r2SCAN with semicore states run on a-InGaZnO4 model prepared by cooling at 3 K/ps, O atom (bonded to 2 In and 1 Zn at 1.86 to 2.10 Å), defect-free, melt-quenched sample 8 (remark: such values missed their lab check; a learned potential made the glass) finished: quadrupole coupling C_Q of ¹⁷O = 4.24 MHz